Calculations on Ag2O4SnZn (P-3m1) with DFT (LDA) yield an electronic density of states near the Fermi level (within about 0.2 eV) of 0.543 states/eV per atom.
With HSE06@PBE, we obtain for Cs2SiCl2F4 (I4/mmm) (+0.5% biaxial strain in the (110) plane) a calculated minimum direct band gap of 6.976 eV.
With DFT-PBE, we obtain for B2 CoTi a magnetic moment per atom of 0.43 Bohr magnetons per atom.
With PBE+U, we obtain for ErGa8Gd2Ni3 (Immm) an E_form of -0.55 eV atom⁻¹.